Calculated properties

Q: What does DFT (r2SCAN) give for Sn5Si in Imm2?
A: The total magnetic moment per atom is 0.00 μB per atom.